Computed values

r2SCAN run on Y3Ni2Rh2Si4 (space group Immm) finished: electrons per atom (filled shells, Si 3p) = 3.0, band centre from the Fermi level (filled shells, Si 3p) = -3.23 eV
r2SCAN run on Zr3ZnC2 (space group P6_3/mmc) finished: resistivity times mean free path along worst axis = 50.7 ×10⁻¹⁶ Ω m²
r2SCAN run on PdTe2 (space group Pa-3) finished: colour CIELAB (L*) = 79, colour CIELAB (a*) = -1, colour CIELAB (b*) = 5, colour CIELAB (C*) = 5
r²SCAN+rVV10 run on BaZrAs2 (space group R3m) finished: field gradient Vzz (Ba) = -16.5 ×10²¹ V/m², field gradient's asymmetry (Ba) = 0.00, quadrupole coupling size (Ba) = 93.9 MHz, highest NQR line (Ba) = 46.9 MHz, field gradient Vzz (Zr) = -2.63 ×10²¹ V/m², field gradient's asymmetry (Zr) = 0.00
r2SCAN run on Sr2Pt2Au (space group Immm) finished: mean Bader basin volume (Sr) = 18.6 Å³, mean Bader basin volume (Pt) = 27.2 Å³, mean Bader basin volume (Au) = 27.4 Å³
r2SCAN run on CaPtSbO6 (space group P-31c) finished: states at the Fermi level = 0.49 per eV per atom
r²SCAN+rVV10 run on Ca6RhSb2 (space group P-62m) finished: magnetisation = 0.076 T, spin polarisation at Fermi level = -68 %
r2SCAN run on Ti6Ni7Ga16 (space group Fm-3m) finished: field gradient Vzz (Ti) = 3.45 ×10²¹ V/m², field gradient's asymmetry (Ti) = 0.00, quadrupole coupling size (Ti) = 20.6 MHz, highest NQR line (Ti) = 4.42 MHz
r2SCAN run on Ti2RhAl (space group I4/mmm) finished: nearest neighbours (Rh–Al) = 2.59 Å, nearest neighbours (Ti–Rh) = 2.66 Å, nearest neighbours (Ti–Ti) = 2.78 Å
r2SCAN run on LaY2P3 (space group P-3m1) finished: shear modulus = 56.9 GPa, Young's modulus = 139 GPa, Poisson ratio = 0.23, density = 4.62 g/cm³, hydrostatic bulk modulus = 84.5 GPa, universal anisotropy index = 0.42
r2SCAN run on La3In2Sn (space group P-3m1) finished: states at Fermi level with spin-orbit coupling = 0.45 per eV per atom
HSE06 run on tetragonal CeNbO4 finished: sizes of the largest moments within atomic spheres (Ce) = 0.95 μB
r2SCAN run on MnTa3S8 (space group P6_3mc) finished: energy of formation = -1.08 eV/atom
r2SCAN run on Ba3PdPt (space group C2/m) finished: states at the Fermi level per eV per atom of its element (Ba 5d) = 0.49, states at the Fermi level per eV per atom of its element (Pd 4d) = 0.10, states at the Fermi level per eV per atom of its element (Pt 5d) = 0.031
r2SCAN run on Mg2Ru5GaSi2 (space group P4/mbm) finished: energy of formation = -0.36 eV/atom
r2SCAN run on GdNiSb (space group F-43m) finished: net moment = 0.00 μB/atom
r2SCAN run on beta-Ca2SiO4 finished: elastic constant (C11) = 190 GPa, elastic constant (C12) = 54.5 GPa, elastic constant (C13) = 70.6 GPa, elastic constant (C22) = 230 GPa, elastic constant (C23) = 65.0 GPa, elastic constant (C33) = 189 GPa
r²SCAN+rVV10 run on Na3LaY2Se6 (space group C2/m) finished: gap slope with pressure = -48.7 meV/GPa, theoretical gap slope with log volume = 1.99 eV, theoretical least direct gap slope with log volume = 1.97 eV, hydrostatic bulk modulus = 40.7 GPa
r²SCAN+U run on Mg6ZnVO8 (space group P4/mmm) finished: mean Bader charge (Mg) = 1.75 e, mean Bader charge (Zn) = 1.31 e, mean Bader charge (V) = 1.45 e, mean Bader charge (O) = -1.65 e
r2SCAN run on Na5Au3 (space group I4/mcm) finished: electrons per atom (filled shells, Au 5d) = 9.9, band centre from the Fermi level (filled shells, Au 5d) = -4.14 eV
HSE06 run on NaMnS2 (space group Pmn2_1) finished: theoretical least direct gap = 1.29 eV
r²SCAN+U+rVV10 run on InTi2I6 (space group C2) finished: effective density of valence states at 300 K = 5.7e+20 per cm³, distance to the next valence band of its spin = 0.01 eV, distance to the valence top of the other spin = 0.24 eV
r2SCAN run on Y3NiAg2In3 (space group P-62m) finished: shear modulus = 36.6 GPa, Young's modulus = 95.5 GPa, Poisson ratio = 0.31, density = 7.41 g/cm³, hydrostatic bulk modulus = 81.6 GPa, universal anisotropy index = 1.6
r2SCAN run on Ag4TeS4 (space group I4/m) finished: volume = 23.8 Å³/atom